DFT results

With ωB97M-V/C-PCM//B3LYP-D4, we obtain for the aqueous cleavage of the Si-O bond of Si(CH3)-O at a corner of the cage Si4O6, whose other corners bear H (a cluster model of a low-k organosilicate) by water (helped by H3PO4) (3 further explicit waters, etchant at 1 mol/L, an alternative to the lowest path found, associative path) (remark: this method missed its lab check) an effective activation Gibbs energy at 25 °C (maximum rise above the lowest preceding minimum, reactants included) of 88.4 kJ/mol.